Calculated properties

At the r2SCAN meta-GGA level, a Ga atom (bonded to 4 O; 3.81 Å from the defect) at an O vacancy holding one H (charge +1; as H on metal; the missing O was bonded to 1 In and 2 Zn; nearest metals Zn at 2.0 Å, In at 2.1 Å, Zn at 2.3 Å, Ga at 2.8 Å and Ga at 3.0 Å) in amorphous InGaZnO4 (remark: such values missed their lab check; a learned potential made the glass) shows a quadrupole coupling C_Q of ⁷¹Ga of 9.7 MHz and a field-gradient asymmetry η of 0.88.